## Cd$_2$HgSSe$_2$ (space group P3m1, no. 156)
LDA results
lowest zone-centre optic mode frequency (negative when imaginary): 24.58 cm-1

## Nb$_2$CrRuN$_2$ (space group P4mm, no. 99)
MACE-MPA-0 (machine-learned potential) results
lowest zone-centre optic mode frequency (negative when imaginary): 88.76 cm-1